Simulation summary

At the BEEF-vdW against the same mixture level, Rh4Co3Li in No. 123 (compare: mixture) shows a BEEF-vdW decomposition energy ΔE_d (compound minus competing-phase mixture) of 85 meV/atom.
At the BEEF-vdW against the same mixture level, ThSbN in No. 129 (compare: mixture) shows a BEEF-vdW decomposition energy ΔE_d (compound minus competing-phase mixture) of -5 meV/atom.
According to BEEF-vdW against the same mixture, InLi in No. 227 (compare: mixture) has a BEEF-vdW decomposition energy ΔE_d (compound minus competing-phase mixture) of 17 meV/atom.
At the BEEF-vdW against the same mixture level, LaYOs4P4 in P4/mmm (compare: mixture) shows a BEEF-vdW decomposition energy ΔE_d (compound minus competing-phase mixture) of 59 meV/atom.
According to BEEF-vdW against the same mixture, ZnCu2B2S5 in No. 1 (compare: mixture) has a BEEF-vdW decomposition energy ΔE_d (compound minus competing-phase mixture) of 36 meV/atom.
At the BEEF-vdW against the same mixture level, Pt3Mo in No. 59 (compare: mixture) shows a BEEF-vdW decomposition energy ΔE_d (compound minus competing-phase mixture) of 20 meV/atom.